First-principles data

Formula  Space group  System  experimental value  Functional  Result
Sb4TeSe3Cl4  P3m1  -  -  DD-RSH-CAM  calculated minimum direct energy gap 1.843 eV
PO2  P21/c  -  -  rMGGAC  calculated minimum direct energy gap 5.551 eV
C2Cl2FNS  P212121  (001) in-plane biaxial strain of +2.4%  -  HSE06+D3  calculated minimum direct energy gap 5.263 eV; strain energy Es 0.111 meV per atom; mean in-plane stress σ∥ (positive = tensile) 0.189 GPa
CaGaF5  Immm  -  -  r²SCANh  calculated minimum direct energy gap 8.025 eV
Ge2Sb4SeTe7  Pm  +3.38% shear strain between [010] and [001]  -  DFT (LDA)  calculated minimum direct energy gap 0.271 eV
Sr2Bi2O2Se3  C2/m  (001) in-plane biaxial strain of -1.5%  -  PBEsol+D3(BJ)  calculated minimum direct energy gap 1.339 eV
delafossite CuAlO2  R-3m  [1-100] axis strained uniaxially by +3%  -  DFT-PBEsol  calculated minimum direct energy gap 2.464 eV
Ruddlesden–Popper Ba3Hf2S7  I4/mmm  -  -  B3LYP  calculated minimum direct energy gap 2.252 eV
Kr  Fm-3m  at 4 GPa  Kr (solid, Fm-3m) at ambient pressure: band gap = 11.6 eV (single crystal)  DFT-r2SCAN  calculated minimum direct energy gap 8.380 eV
MgCd3O4  Pmmm  (001) in-plane biaxial strain of +1.5%  -  MN15-L  calculated minimum direct energy gap 0.460 eV
B2PAs  R3m  (10-10) in-plane biaxial strain of +1.2%  -  DD-PBE0  calculated minimum direct energy gap 3.332 eV
C2H3P  Cmc21  at 3 GPa  -  DD-r²SCANH  calculated minimum direct energy gap 4.923 eV